Calculated properties

r2SCAN+SOC predicts that BaSr3Cu4Sb4 [C2/m] (remark: doubtful: it includes the strain energy of another functional's geometry) has a BaCuSb–SrCuSb mixing energy (P63/mmc endmembers as reference) of 4.845 meV per atom.